Q: What does a mean-field microkinetic model on r²SCAN+rVV10//rev-vdW-DF2 (worse than guessing on published processes) give for thermal ALD of CuAl2 on Al/Cu-terminated θ-CuAl2(101) from Cu(hfac)2, then Al(CH3)2Cl, then H2 (doses: 10 Pa for 2 s then 100 Pa for 10 s then 100 Pa for 10 s, with 5 s purges, hfac: hexafluoroacetylacetonate) (remark: this model missed its lab check; the precursor already loosens a ligand as it lands; the model has no sink for the precursor's carbon, so any that stays limits growth; some by-products' volatility is assumed; saturation is unsure, as dense layers rebuild the surface; growth, off the film's composition, with solid C favoured; the co-reactant alone keeps depositing its own metal)?
A: The net GPC (Al, 300 °C) is 1.4 atoms/nm² and the net GPC (Cu, 300 °C) is 0.23 atoms/nm².

Q: What does HSE give for rhenium at the gallium position (Re$_{Ga}$) in monoclinic gallia (charge +2, spin 1, on the Ga site with 6 O at a mean 2.00 Å, about C1 symmetry, nucleus: Ga with 4 O at 1.82 to 1.87 Å, 3.4 Å from the atom with the most spin) (remark: the isotropic part lacks core polarization)?
A: The ⁶⁹Ga isotropic hyperfine coupling is 26.3 MHz and the b(⁶⁹Ga) (axial hf term, A∥ = a + 2b) is 1.87 MHz.